crystal & symmetry & case & method & remark & result \\
\hline
MoP & P-6m2 & free-standing 0.8 nm thick (0001) film, 5 atomic layers, both faces Mo-terminated, with 5.5 H atoms/nm² adsorbed in an ordered layer on the top face, 300 K, current along [1-100] & PBEsol + non-self-consistent spin-orbit coupling on rescaled r²SCAN geometries & not checked against measurements; functionals differ widely on its moments & Sharvin conductance per unit width 8.61 G₀/nm; G_ballistic/A 0.845 ×10¹⁵ S/m²; bulk-normalized ballistic conductance per area 1.36; electrical conductivity normalized to the bulk value for the same constant relaxation time 0.534; ballistic conductance relative to the clean film along the same crystal direction 0.828 \\
Cu & Fm-3m & free-standing 3.1 nm thick (111) film, 15 atomic layers, with 9 N atoms/nm² adsorbed in an ordered layer on the top face, 300 K, current along [1-21] & PBEsol on rescaled r²SCAN geometries & not checked against measurements & ballistic-limit G/W (chemical potential shift Δμ = -0.2 eV) 37.0 G₀/nm; ballistic-limit G/W (chemical potential shift Δμ = -0.1 eV) 37.2 G₀/nm; ballistic-limit G/W (chemical potential shift Δμ = +0.1 eV) 35.5 G₀/nm; ballistic-limit G/W (chemical potential shift Δμ = +0.2 eV) 33.4 G₀/nm \\
NiSi (nickel silicide) & Pnma & free-standing 0.77 nm thick (100) film, 12 atomic planes, Si termination top and bottom, bulk-truncated d_12(Si–Ni) = 0.87 Å, 300 K, I ∥ [010] & PBEsol on rescaled r²SCAN geometries & not checked against measurements & Sharvin conductance per unit width 6.53 G₀/nm; G_ballistic/A 0.661 ×10¹⁵ S/m²; bulk-normalized ballistic conductance per area 1.14; electrical conductivity normalized to the bulk value for the same constant relaxation time 0.757 \\
Mo & Im3̄m & free-standing 0.67 nm thick (110) film, slab of 3 atomic layers, ordered H adlayer (7.1 atoms/nm²) on the top surface, 300 K, transport along [11̄1̄] & r²SCAN & not checked against measurements & ballistic-limit G/W (chemical potential shift Δμ = -0.2 eV) 11.1 G₀/nm; ballistic-limit G/W (chemical potential shift Δμ = -0.1 eV) 10.4 G₀/nm; ballistic-limit G/W (chemical potential shift Δμ = +0.1 eV) 12.1 G₀/nm; ballistic-limit G/W (chemical potential shift Δμ = +0.2 eV) 12.4 G₀/nm \\
intermetallic NiAl & Pm3̄m & free-standing 3 nm thick (100) film, 21 atomic layers, Al-terminated on both sides, T = 300 K, transport along [010] & r²SCAN & not checked against measurements & Sharvin conductance per unit width 37.9 G₀/nm; G_ballistic/A 0.977 ×10¹⁵ S/m²; bulk-normalized ballistic conductance per area 0.989; electrical conductivity normalized to the bulk value for the same constant relaxation time 0.969 \\
Ir & Fm3̄m & free-standing 1.35 nm thick (100) film, 7 monolayers, 300 K, transport along [001] & RPBE on rescaled r²SCAN geometries & not checked against measurements & ballistic-limit G/W (chemical potential shift Δμ = -0.2 eV) 31.2 G₀/nm; ballistic-limit G/W (chemical potential shift Δμ = -0.1 eV) 31.0 G₀/nm; ballistic-limit G/W (chemical potential shift Δμ = +0.1 eV) 30.8 G₀/nm; ballistic-limit G/W (chemical potential shift Δμ = +0.2 eV) 31.7 G₀/nm \\